{"compound": "missing O atom with H added, near the boundary of amorphous Al2O3 on amorphous InGaZn4O7", "system": "0.4 Å into the amorphous Al2O3 from interface 2", "method": "DFT (r2SCAN)", "remark": "one site in one model; a nearby site is lower; a lower state of another sort isn't counted; includes a wider rearrangement of the stack; an unsure charge correction; a lower structure may be missing; the passivant doesn't stay bonded at the defect; binding against interstitial H probably comes from the glass's unlike sites, not an attraction; not checked against measurements", "binding energy (positive if bound) relative to interstitial H 4.5 Å into the amorphous Al2O3 (Fermi level at mid-gap of amorphous InGaZn4O7) [eV]": 0.14}